DFT results

HF-induced splitting of GeH3-SiH3 (SiGe model cluster) at its Ge–Si bond with H3O⁺ as co-reactant under aqueous conditions, adduct-free direct pathway, 1 M etchant as a preformed complex, 3 added explicit waters by B3LYP-D4/C-PCM (remark: this method missed its lab check; ωB97M-V's barriers for Ge and SiGe are far above those from measured etch rates) -> Gibbs energy change at 25 °C on going from the structure at the foot of the ωB97M-V barrier to the one at its top 195.6 kJ mol⁻¹
aqueous SiF3-OPO(OH)2 + H3PO4 reaction (Si–O cleavage, cluster model of phosphosilicate glass), 3 extra explicit H2O, [etchant] = 1 M, associative pathway by B3LYP-D4/C-PCM (remark: this method missed its lab check) -> Gibbs energy change at 25 °C on going from the structure at the foot of the ωB97M-V barrier to the one at its top 35.9 kJ mol⁻¹
Si–N bond cleavage in Si(NH2)(OH)2-N(SiH3)2 (a silicon nitride cluster model) by OH⁻ with N(CH3)4⁺ in aqueous solution, associative mechanism, 3 additional explicit waters, preformed etchant complex at 1 mol/L by B3LYP-D4/C-PCM (remark: this method missed its lab check; ωB97M-V's Si-N barriers are far below those from measured etch rates) -> Gibbs energy change at 25 °C on going from the structure at the foot of the ωB97M-V barrier to the one at its top 70.3 kJ mol⁻¹
aqueous oxidation of the Si-As bond of SiH2(OH)-AsH2 (a cluster model of arsenic-doped silicon) by H2O2 with HF, +3 explicit H2O, [preassociated etchant] = 1 M, stepwise oxidation by B3LYP-D4/C-PCM (remark: this method missed its lab check) -> Gibbs energy change at 25 °C on going from the structure at the foot of the ωB97M-V barrier to the one at its top 75.8 kJ mol⁻¹